Simulation summary

Na2HfTe3 in C2/m, monoclinic; r2SCAN+rVV10 shifted to the HSE06 gap; refractive index at 589 nm (nearly perpendicular to the ab plane) 3.56; refractive index at 589 nm (along b) 4.51; refractive index at 589 nm (at 3° from a) 4.62
Ag2Bi2O2SeS in P4mm, tetragonal; r2SCAN shifted to the HSE06 gap + SOC; refractive index at 589 nm (across c) 4.05; refractive index at 589 nm (along c) 3.97
Sr4BiNTe in I4mm, tetragonal; r2SCAN+rVV10 shifted to the HSE06 gap; refractive index at 589 nm (across c) 3.18; refractive index at 589 nm (along c) 2.90
CaPt(PO4)2 in P-3, trigonal; r2SCAN shifted to the HSE06 gap; refractive index at 589 nm (across c) 1.95; refractive index at 589 nm (along c) 2.05
Tl3CrNp2S6 in C2/m, monoclinic; r2SCAN shifted to the HSE06 gap; refractive index at 589 nm (along b) 2.48; refractive index at 589 nm (at 34° from a) 2.74; refractive index at 589 nm (at 17° from c) 2.96
LiIn(SeO4)2 in C2/m; r2SCAN shifted to the HSE06 gap; refractive index at 589 nm (at 26° from a) 1.77; refractive index at 589 nm (along b) 1.77; refractive index at 589 nm (at 28° from c) 1.81
K3Pm2TbTe6 in C2/m, monoclinic; r2SCAN+rVV10 shifted to the HSE06 gap; refractive index at 589 nm (perpendicular to the ab plane) 2.60; refractive index at 589 nm (along b) 2.94; refractive index at 589 nm (along a) 2.95
Sr4SnTe5 in I4/mmm, tetragonal; r2SCAN+rVV10 shifted to the HSE06 gap; refractive index at 589 nm (across c) 2.05; refractive index at 589 nm (along c) 2.98
K4NiAs2 in R-3m, rhombohedral; r2SCAN+rVV10 shifted to the HSE06 gap; refractive index at 589 nm (across c) 1.83; refractive index at 589 nm (along c) 3.90
BaCeBr6 in Cc, monoclinic; r2SCAN+rVV10 shifted to the HSE06 gap; refractive index at 589 nm (at 34° from c) 2.06; refractive index at 589 nm (at 23° from a) 2.09; refractive index at 589 nm (along b) 2.12
Fe(CO3)(SO4) in P-1; r2SCAN+U+rVV10 shifted to the HSE06 gap; refractive index at 589 nm (at 6° from b) 1.73; refractive index at 589 nm (nearly perpendicular to the bc plane) 1.87; refractive index at 589 nm (at 6° from c) 2.83
Ho3InS6 in Pnnm, orthorhombic; r2SCAN shifted to the HSE06 gap; refractive index at 589 nm (along a) 2.83; refractive index at 589 nm (along b) 2.97; refractive index at 589 nm (along c) 2.86
LaBiO3 in P2_1/c, monoclinic; r2SCAN shifted to the HSE06 gap; refractive index at 589 nm (perpendicular to the bc plane) 2.26; refractive index at 589 nm (along c) 2.36; refractive index at 589 nm (along b) 2.43
Cu2CdO4 in I4_1/a, tetragonal; r2SCAN shifted to the HSE06 gap; refractive index at 589 nm (across c) 3.15; refractive index at 589 nm (along c) 4.06
KAg2PtF8 in P-1, triclinic; r2SCAN shifted to the HSE06 gap; refractive index at 589 nm (nearly perpendicular to the ab plane) 1.06; refractive index at 589 nm (nearly perpendicular to the bc plane) 1.63; refractive index at 589 nm (at 4° from b) 2.15
PaOTeBr in R3m, rhombohedral; r2SCAN+rVV10 shifted to the HSE06 gap; refractive index at 589 nm (across c) 3.26; refractive index at 589 nm (along c) 3.76
NaCeSeS in R3m; r2SCAN+rVV10 shifted to the HSE06 gap; refractive index at 589 nm (across c) 2.25; refractive index at 589 nm (along c) 2.11
O3-KCrS2; r2SCAN shifted to the HSE06 gap; refractive index at 589 nm (across c) 2.75; refractive index at 589 nm (along c) 2.42
Sr2TbInS5 in Cmc2_1, orthorhombic; r2SCAN shifted to the HSE06 gap; refractive index at 589 nm (along a) 2.47; refractive index at 589 nm (along b) 2.46; refractive index at 589 nm (along c) 2.48
C12H9N3O2S in P-1, triclinic; r2SCAN+rVV10 shifted to the HSE06 gap; refractive index at 589 nm (at 21° from a) 1.71; refractive index at 589 nm (at 38° from c) 1.93; refractive index at 589 nm (at 53° from c) 2.14
KMo(BO3)2 in R-3, rhombohedral; r2SCAN+U shifted to the HSE06 gap; refractive index at 589 nm (across c) 2.51; refractive index at 589 nm (along c) 1.92
MoTeSe in P-6m2, hexagonal; r2SCAN+rVV10 shifted to the HSE06 gap; refractive index at 589 nm (across c) 4.68; refractive index at 589 nm (along c) 3.93
Tl2PbThS4 in P2/m, monoclinic; r2SCAN+rVV10 shifted to the HSE06 gap; refractive index at 589 nm (at 24° from c) 3.08; refractive index at 589 nm (along b) 3.16; refractive index at 589 nm (at 42° from a) 3.19
RbBeInF6 in P2_1/m, monoclinic; r2SCAN shifted to the HSE06 gap; refractive index at 589 nm (at 53° from a) 1.48; refractive index at 589 nm (at 29° from c) 1.48; refractive index at 589 nm (along b) 1.49
C7H10N2 in P2_1/c, monoclinic; r2SCAN+rVV10 shifted to the HSE06 gap; refractive index at 589 nm (along b) 1.74; refractive index at 589 nm (at 24° from c) 1.74; refractive index at 589 nm (at 23° from a) 1.96
Li2TlInTe4 in I-4, tetragonal; r2SCAN+rVV10 shifted to the HSE06 gap; refractive index at 589 nm (across c) 3.57; refractive index at 589 nm (along c) 3.63
Ca4PCl5 in C2/m, monoclinic; r2SCAN+rVV10 shifted to the HSE06 gap; refractive index at 589 nm (nearly perpendicular to the ab plane) 1.94; refractive index at 589 nm (at 7° from a) 1.97; refractive index at 589 nm (along b) 2.02
Ca5Ta4O15 in P-3c1; r2SCAN shifted to the HSE06 gap; refractive index at 589 nm (across c) 2.09; refractive index at 589 nm (along c) 2.02
La5CoRe3O16 in P-1; r2SCAN+U shifted to the HSE06 gap; refractive index at 589 nm (at 51° from b) 2.03; refractive index at 589 nm (at 42° from a) 2.93; refractive index at 589 nm (at 24° from c) 2.92
NaDy(SO4)2·H2O in P3_121, trigonal; r2SCAN shifted to the HSE06 gap; refractive index at 589 nm (across c) 1.61; refractive index at 589 nm (along c) 1.65
LiCaInN2 in P21/c; r2SCAN shifted to the HSE06 gap; refractive index at 589 nm (along b) 2.65; refractive index at 589 nm (nearly perpendicular to the ab plane) 2.68; refractive index at 589 nm (at 8° from a) 2.87
RbAu3S2 in P-3m1, trigonal; r2SCAN shifted to the HSE06 gap + SOC; refractive index at 589 nm (across c) 3.00; refractive index at 589 nm (along c) 2.51